First-principles data

When the Pd(100) [Fm3̄m]/LaPt₂(100) [Fd3̄m] interface, coincidence cell 2 is calculated with r2SCAN+rVV10, the work of separation is 3.70 J/m², the shortest distance across is 2.74 Å and the contact potential is 1.19 eV.

When R-3m RbTmO2(10-11) on P-4m2 Si3Ge(210) [diamond structure (310)] is calculated with r2SCAN+rVV10 with HSE06 band edges (remark: 4f levels left out), the valence offset (film less substrate) is -3.62 eV and the conduction offset (film less substrate) is 0.675 eV.

We ran r2SCAN+rVV10 on the MoC(101̄1)–Au(111) interface and found that its work of separation is 2.96 J/m², its work of adhesion (at most twice the metal's surface energy) is 2.45 J/m², its contact angle is 0 degrees and its spacing is 2.22 Å.

When an a-Ga₀.₉Hf₀.₁O₁.₅₅ gate dielectric on GaN is calculated with dielectric-dependent PBE0 (remark: a learned potential made the glass), the calculated insulator gap is 4.87 eV.

We ran r2SCAN+rVV10 with HSE06 band edges on Au₂O₃(110) [Fdd2] on a BaTi₂O₅(101̄) [C2] substrate and found that its valence offset (film less substrate) is 0.585 eV and its conduction offset (film less substrate) is -0.485 eV.

We ran r2SCAN+rVV10 on P63/mmc Ta4AlC3(0001) on R-3c Ga2O3(0001) and found that its shortest distance across is 1.80 Å and its interface dipole is 0.727 eV.

When the Pt(111) [Fm3̄m]/Ta₆S(001) [C2/c] interface is calculated with r2SCAN+rVV10, the work of separation is 6.75 J/m², the shortest distance across is 2.49 Å and the contact potential is 2.11 eV.

When the LaMg₂(111) [Fd3̄m]/TmIn₃(111) [Pm3̄m] interface is calculated with r2SCAN+rVV10, the work of separation is 1.84 J/m², the shortest distance across is 3.10 Å and the contact potential is -0.979 eV.

We ran r2SCAN+rVV10 on P-3m1 Ta2C(0001) on P21/c La2Si2O7(011) and found that its shortest distance across is 2.14 Å and its interface dipole is 3.06 eV.

When KMgF₃(100) [Pm3̄m] on a Sr₂NBr(0001) [R3̄m] substrate, coincidence cell 2 is calculated with r2SCAN+rVV10 with HSE06 band edges, the valence offset (film less substrate) is -3.29 eV and the conduction offset (film less substrate) is 3.63 eV.

We ran r2SCAN+rVV10 on monolayer Bi₂Te₃/TaSe₂ and found that its unrelaxed work of separation is 0.272 J/m², its spacing is 3.42 Å, its work function of the contact is 5.62 eV and its change of vacuum level on adding the sheet is -0.273 eV.

We ran r2SCAN+rVV10 with HSE06 band edges on ZnSnP₂(110) [I4̄2d] on a Sb₂Se₃(100) [Pnma] substrate and found that its valence offset (film less substrate) is 0.245 eV and its conduction offset (film less substrate) is 0.621 eV.

We ran r2SCAN+rVV10 with HSE06 band edges on Cmcm Sr2Ta2O7(010) on Fd-3m Si(110), fit 2 and found that its valence offset (film less substrate) is -3.68 eV and its conduction offset (film less substrate) is -0.437 eV.

We ran r2SCAN+rVV10 with HSE06 band edges on CdTe(110) [F4̄3m] on a BiOCl(001) [P4/nmm] substrate and found that its valence offset (film less substrate) is 2.75 eV and its conduction offset (film less substrate) is 0.681 eV.

When CaGa₄O₇(110) [C2/c] on a Si(100) [Fd3̄m] substrate is calculated with r2SCAN+rVV10 with HSE06 band edges, the valence offset (film less substrate) is -3.64 eV and the conduction offset (film less substrate) is -0.274 eV.

We ran r2SCAN+rVV10 with HSE06 band edges on Y₂O₃(110) [Ia3̄] on a PbSe(110) [Fm3̄m] substrate and found that its valence offset (film less substrate) is -2.44 eV and its conduction offset (film less substrate) is 2.93 eV.